First-principles data

| crystal | case | functional | remark | stable charge with the Fermi level at the VBM of amorphous Al2O3 [e] | stable charge with the Fermi level at the CBM of amorphous Al2O3 [e] |
|---|---|---|---|---|---|
| complex of one oxygen vacancy and 2 hydrogen atoms near the a-Al2O3/a-SiO2 interface | 2.1 Å into the a-Al2O3 from interface 1 | TASK | one site in one model; shallow levels aren't counted; the passivant doesn't stay bonded at the defect | 4 | 0.00 |